According to B3LYP-D4/C-PCM, the first transition state in the aqueous cleavage of the Si-N bond of Si(NH2)2(OH)-N(SiH3)2 (a cluster model of silicon nitride) by H2F3⁻ (3 further explicit waters, etchant at 1 mol/L, associative path; at this point: Si-F forms and H transfer) has a Si(central)–N(leaving) bond length of 1.724 angstrom, an imaginary-mode frequency ν_i (magnitude) of 157 cm-1, an interatomic distance r(Si-F) for the developing bond of 2.330 angstrom and a forming bond–leaving group bond angle of 86 °.
According to PBEsol on r2SCAN geometries, tantalum impurity atoms dissolved in cubic W (Pm-3n, cubic) (remark: the same calculation in r2SCAN missed its lab check on differences between solutes) has an equilibrium E_a for diffusion via vacancies, from the ground-state site of 6.69 eV.
At the HSE06 level, H_i in tetragonal AlGaSb2 (P-4m2, tetragonal) (an ordered alloy, with the pure elements as reservoirs) (remark: a lower state may be missing; not checked against measurements) shows an E_form (E_F at midgap) of 1.24 eV, an energetically most favorable charge state, Fermi level halfway between VBM and CBM of -1 e, an E_form at the VBM (q = +1) of 0.79 eV and an E_form at the VBM (q = -1) of 1.79 eV.
At the r²SCAN level, a Ga atom (bonded to 6 O; to 5 O without the defect; 2.70 Å from the defect) at interstitial H (charge -1; as a hydroxyl; nearest metals Ga at 2.4 Å, Ga at 2.5 Å, Ga at 2.7 Å, Ga at 3.3 Å and Ga at 3.3 Å) in Ga2O3 in the amorphous state (remark: such values missed their lab check; a learned potential made the glass; metals trap two of the electrons; includes a lasting rearrangement of the glass) shows a C_Q(⁷¹Ga) of -6.0 MHz and a quadrupolar asymmetry of 0.59.
At the HSE06 ΔSCF on r2SCAN+rVV10 geometries level, a Co atom (bonded to 5 C and Co; one of 2 alike) of intact adsorbed dicobalt hexacarbonyl tert-butylacetylene on bare monoclinic HfO2(-111) (coverage 0.76 per nm²) (remark: its lab check passed, but had no case like this; its calibration, in a metal, may not carry over; at best metastable, as a reacted form is lower; less sure for a transition metal in a compound) shows a Co 2p3/2 BE (vs. E_vac of the adsorbate-free surface, one-point calibration to experiment) of 785.66 eV.
According to rev-vdW-DF2, Si2Cl6 adsorbed on the mixed cobalt/silicon-terminated (100) face of CoSi already carrying 20.5 cobalt adatoms per square nanometer (1.17 nm² cell) (remark: it may split as it lands) has a net QTAIM charge on the adsorbate of -0.16 e, a work function shift upon adsorption of -0.84 eV and a highest-frequency harmonic mode of the adsorbate of 560 cm-1.
According to ωB97M-V/SMD//B3LYP-D4, the Ge-Ge bond-breaking step in germanium etching by aqueous F⁻ (cluster model Ge(GeH3)(OH)2-GeH3) (1 further explicit water, etchant at 1 mol/L, associative path) (remark: this method missed its lab check; with so few waters the barrier may be far off; ωB97M-V's barriers for Ge and SiGe are far above those from measured etch rates) has a contribution of the gas-phase electronic energy to Δ‡G at T = 25 °C of 66.7 kJ mol⁻¹, a solvation part of ΔG_act (continuum model, T = 25 °C) of 41.8 kJ mol⁻¹, a ΔZPVE term in ΔG‡ (25 °C) of -22.0 kJ mol⁻¹, a thermal enthalpy term in the activation free energy at 25 °C of 2.7 kJ mol⁻¹ and an entropy term (-TΔS) of the free energy barrier at 25 °C of -8.0 kJ mol⁻¹.
At the ωB97M-V//ωB97X-D3(BJ) level, the gas-phase dissociation Ru(CO)2(tBu-dad)⁻ → Ru(CO)(tBu-dad)⁻ + CO (tBu-dad: 1,4-di-tert-butyl-1,4-diazabutadiene) (remark: not checked against measurements) shows a dissociation energy at 0 K of 2.55 eV.
At the harmonic transition-state theory on rev-vdW-DF2 level, the reaction Cu(hfac)2* → Cu(CF3C(O)CC(CF3)O)(hfac)* + H* on Al-terminated θ-CuAl2(001) precovered with 1.6 CH3CH(CH2)CH3 per nm² (1.83 nm² cell, hfac: hexafluoroacetylacetonate) (remark: this method missed its lab check on clean surfaces' barriers; the layer has a lower arrangement that the search missed; the surface itself rearranges; the layer rearranges into a lower form than its reference; may be too fast, as any rise to the separated fragments isn't counted) shows a decadic logarithm of the reactive sticking coefficient at 300 °C in the absence of blocking by the layer of 0.0.
According to RPBE//rev-vdW-DF2, the reaction Mo((CH3)3CN)2(N(CH3)2)2* → Mo((CH3)3CN)2(CH3NCH2)(N(CH3)2)* + H* on Mo(321) precovered with 5.4 Al per nm² (1.67 nm² cell) has an apparent activation energy relative to the gas-phase reactant of 1.46 eV.
At the HSE06 level, Sb_Si in sinoite (N2OSi2) (net spin 1 μB at charge -2 and 0 μB at charge -3, in a metastable form at charge -3) (remark: one charge is never the lowest (negative U); the same atoms are lower as another defect) shows a mass-weighted displacement ΔQ between charge states -2 and -3 of 2.92 amu^½ Å and a maximum ionic displacement between the -2 and -3 charge states of 0.46 angstrom.
At the HSE06 level, Sc on Si's site in beta-Si3N4 (P63/m) (charge 0, spin 1/2, about Cs symmetry, nucleus: N with 2 Si at 1.74 Å and 1 Sc at 2.06 Å, with the most spin) shows a p contribution to the site's PAW-sphere spin magnetisation of 0.455 electrons.
According to transition-state theory on r2SCAN+rVV10, the etch step (*O)2SiF2 + COF2(g) → (*O)SiF3 + *OCOF (COF2 breaking the Si-O back bond; once the site has reacted with 1 HF) on amorphous SiO2 with 4.1 F per nm² (at the Si that starts bonded to F at 1.56, F at 1.57, O at 1.60 and O at 1.60 Å, whose 1.60 Å bond breaks, 1.45 nm² cell) (remark: this method missed its lab check on barriers; one patch of a glass that a learned potential made; one site of one small amorphous model; the surface is metastable, as it has a lower form) has a log10(r/s⁻¹) for barrier crossing per vacant site from the gas at 1 Torr and 25 °C of -23.2, a log10(r/s⁻¹) for barrier crossing per vacant site from the gas at 1 Torr and 250 °C of -13.1, a log10(r/s⁻¹) for barrier crossing per vacant site from the gas at 1 Torr and 600 °C of -7.5, a log10(k/s⁻¹) for barrier crossing from the adsorbed state at 25 °C of -19.4, a log10(k/s⁻¹) for barrier crossing from the adsorbed state at 250 °C of -6.3 and a log10(k/s⁻¹) for barrier crossing from the adsorbed state at 600 °C of 0.6.
At the DD-PBE0 on HSE06 geometries level, the Y_Zr-N_O associate in m-O2Zr (charge +3, spin 1/2, on the O site with 3 Zr at a mean 2.09 Å, about C1 symmetry, nucleus: Y with 6 O at 2.16 to 2.35 Å, part of the defect, 3.63 Å from the atom with the most spin) (remark: the isotropic part lacks core polarization) shows an isotropic HFCC of ⁸⁹Y of -0.24 MHz and an A_dip(⁸⁹Y) (A∥ = A_iso + 2A_dip) of -0.13 MHz.
At the RPBE//rev-vdW-DF2 level, NO adsorbed on the Hf/N termination of HfN(100) (remark: the same calculation in rev-vdW-DF2 missed its lab check on binding energies) shows a free energy of adsorption with harmonic vibrational contributions at 200 °C and 10 Pa of -1.14 eV, a free energy of adsorption with harmonic vibrational contributions at 300 °C and 10 Pa of -0.89 eV and a free energy of adsorption with harmonic vibrational contributions at 400 °C and 10 Pa of -0.63 eV.
According to LC-ωPBE-D3(BJ)/SMD//B3LYP-D4, hydrolysis of the Ge–O bond in the GeO2 cluster model Ge(OH)3-OGe(OH)3 by H2O in aqueous solution (1 further explicit water, in pure water, associative path) (remark: this method missed its lab check) has a Gibbs free energy barrier at 25 °C (largest rise from the reactants or any preceding minimum) of 73.5 kJ mol⁻¹ and a log10 of the Eyring rate constant per bond (s⁻¹) in pure water at 25 °C of -0.1.
According to GGA-PBEsol, KNbO3 in its perovskite form ((111) film at +2% biaxial strain, space group Cm, pseudocubic axes a ≤ b ≤ c) (remark: not checked against measurements) has a mean polar displacement Δ_Nb along a of 0.126 angstrom, an average polar shift of Nb in the b direction of 0.125 angstrom and an average polar shift of Nb in the c direction of 0.125 angstrom.
According to r2SCAN with a full core hole, an O atom (neighbours Zn at 1.98 Å (which has 4 O), Zn at 2.01 Å (4 O), Zn at 2.02 Å (4 O), Zn at 2.14 Å (4 O), Zn at 2.24 Å (4 O); 2.37 Å from the defect) at an O vacancy (charge +2; the missing O was bonded to 4 Zn; nearest metals Zn at 1.7 Å, Zn at 2.4 Å, Zn at 2.7 Å, Zn at 2.9 Å and In at 3.1 Å) in amorphous indium-zinc oxide (1:5 In:Zn) (1 eV broadening, energy scale calibrated to ZnO's measured peak) (remark: such values missed their lab check; a learned potential made the glass; includes a lasting rearrangement of the glass) has an oxygen K-edge XAS onset (0.25 Mb cross-section threshold) of 532.21 eV, a normalized first moment of the O K-edge XAS spectrum over 528–548 eV of 538.42 eV, a photon energy of the 1st of 2 absorption maxima at the oxygen K edge of 534.2 eV and an absorption peak position E_peak at the O K edge (peak 2 of 2) of 545.2 eV.
At the HSE06 on r2SCAN geometries level, an In atom (bonded to 6 O; 3.14 Å from the defect) at interstitial H (charge +1; as a hydroxyl; nearest metals In at 2.5 Å, In at 2.6 Å, In at 2.7 Å, In at 2.8 Å and In at 3.0 Å) in In2O3 in the amorphous state (remark: such values missed their lab check, which had only other elements; a learned potential made the glass) shows a ¹¹⁵In quadrupole coupling C_Q (eQV_zz/h) of 200 MHz.
According to r²SCAN, an O atom (bonded to 2 In and 2 Zn; 2.96 Å from the defect) at interstitial H (charge -1; as a hydroxyl; nearest metals Zn at 2.4 Å, Zn at 2.4 Å, Zn at 2.4 Å, Ga at 2.6 Å and In at 2.7 Å) in amorphous mixed oxide of indium, gallium and zinc in the atomic proportions 5:1:6 (remark: such values missed their lab check; a learned potential made the glass; it may ionize in a larger cell; metals trap two of the electrons, and in HSE06 such forms are almost never as stable as charge +1; includes a lasting rearrangement of the glass; the sign means little, as η is near 1) has a ¹⁷O NMR quadrupolar coupling parameter C_Q of 2.35 MHz and a quadrupolar asymmetry of 0.93.
At the rev-vdW-DF2 level, the reaction Rh(cod)(Cp)* → Rh(cyclo[CCH2CH2CHCHCH2CH2CH])(Cp)* + H* on Rh(211) precovered with 11.2 H per nm² (1.78 nm² cell, cod: 1,5-cyclooctadiene) (remark: this method missed its lab check on clean surfaces' barriers; the barrier may be too high, as the path starts above the reactants' lowest state) shows an apparent activation energy relative to the gas-phase reactant of -1.37 eV and a difference in gas-referenced transition-state energy between the covered and clean surfaces (covered − clean) of 1.45 eV.
At the ωB97M-V/C-PCM//B3LYP-D4 level, Sc-N bond breaking by acid hydrolysis (H3O⁺, aqueous) in the Sc(OH)F(H2O)-NHSc(OH)2(H2O) cluster model of ScN (3 further explicit waters, etchant at 1 mol/L, hydrolysis) (remark: this method missed its lab check; includes the metal's uptake of water; the metal may hold too few waters; forms with a further bridge, which can be much lower, were left out) shows a ΔG_RC relative to isolated reactants (T = 25 °C) of -161.0 kJ mol⁻¹, a ΔG(TS) relative to separated reactants (Sc–N bond breaking, H transfer, 25 °C) of -101.4 kJ mol⁻¹ and a G_rel of the product complex (25 °C, reference: infinitely separated reactants) of -216.1 kJ mol⁻¹.
At the ωB97M-V//ωB97X-D3(BJ) level, the gas-phase dissociative ionization e⁻ + Cu(nacnac)(PF3) → Cu(nacnac) + PF3⁺ + 2 e⁻ (nacnac: N,N'-dimethyl-2,4-pentanediiminato) (remark: not checked against measurements) shows a 0 K thermochemical threshold energy of 12.58 eV.
According to r2SCAN+rVV10 with HSE06 band edges, Cr_Zn in tetragonal MgSe2Zn (P-4m2, tetragonal) (an ordered alloy) (remark: a charge may not be stable; this method missed its lab check) has a highest stable charge state of 2 e.
At the r²SCAN level, a Ga vacancy near the interface of SiO2 on the polar faces of GaN (1.2 Å into the GaN from interface 2, the N face, (000-1), of GaN against SiO2, at a site bonded to 4 N) (remark: one site in one model; the defect moves or rebonds away from this site; includes a wider rearrangement of the stack; not converged with the cell's size; the same calculation in HSE06 missed its lab check) shows a defect effective U parameter centered on charge state 0 of 0.67 eV and a defect effective U parameter centered on charge state -1 of -0.34 eV.
According to LAK on r2SCAN geometries, an H that isn't a hydroxyl's at an O vacancy holding one H (charge 0; with one electron trapped on metals) in amorphous indium-gallium oxide (1:1 In:Ga) (remark: not checked against measurements; a learned potential made the glass; such forms are almost never the stable ones; some sites may ionize in a larger cell; some sites have a separate and much higher structure than the next lower charge's) has a ¹H hyperfine Fermi contact term (12-site average) of 39 MHz, a lowest isotropic hyperfine constant of ¹H across 12 sites of 6.0 MHz, an isotropic part of the ¹H hyperfine tensor (highest value among 12 sites) of 126 MHz, a ¹H isotropic hyperfine coupling (A_iso) scatter (1σ, N = 12 sites) of 42 MHz, a ¹H isotropic hfc, mean over 3 sites where it bonds to 2 In of 48 MHz and a Fermi contact term for ¹H, mean over the 5 sites bonded to 1 In and 1 Ga of 17 MHz.
According to HSE06 on r2SCAN geometries, an O atom (bonded to 1 In and 2 Ga at 1.89 to 2.13 Å) in amorphous indium-gallium oxide (1:5 In:Ga) (defect-free, quenched sample 7) (remark: such values missed their lab check; a learned potential made the glass) has a ¹⁷O NMR quadrupolar coupling parameter C_Q of 5.77 MHz.
According to HSE06 on r2SCAN geometries, an O atom (bonded to 2 In and 2 Zn at 1.99 to 2.37 Å) in amorphous In-Zn oxide (In:Zn = 2:1) (defect-free, quenched sample 7) (remark: such values missed their lab check; a learned potential made the glass) has a ¹⁷O NMR quadrupolar coupling parameter C_Q of 3.71 MHz.
At the RPBE//rev-vdW-DF2 level, the reaction CH3CH(CH3)OH* → CH3CH(CH2)OH* + H* on Pt(111) (remark: not checked against measurements) shows a ΔE of reaction with adsorbates at infinite separation of 0.20 eV.
At the ωB97M-V//ωB97X-D3(BJ) level, the gas-phase dissociative ionization e⁻ + MnCp(CO)(NCMe) → Mn(CO)(NCMe) + Cp⁺ + 2 e⁻ (NCMe: acetonitrile) (remark: not checked against measurements; a ground state's spin is unsure; spin-contaminated) shows a 0 K thermochemical threshold energy of 11.38 eV.
At the ωB97M-V//ωB97X-D3(BJ) level, the abstraction reaction Ga(CH3)3 + Br → Ga(CH2)(CH3)2 + HBr in the gas phase (remark: this method missed its lab check on activation energies; the saddle lies below the separated products) shows an enthalpic barrier at 298 K from infinitely separated reactants along the doublet reaction path of 41.0 kJ mol⁻¹.
According to PBEsol on HSE06 geometries, the P_In-Mg_In associate in zinc-blende InP (F-43m, cubic) (charge 0, spin 1/2, about C1 symmetry) has a total spin-up minus spin-down population of the In atoms of 0.17 electrons, a total spin-up minus spin-down population of the Mg atoms of 0.00 electrons and a total spin-up minus spin-down population of the P atoms of 0.82 electrons.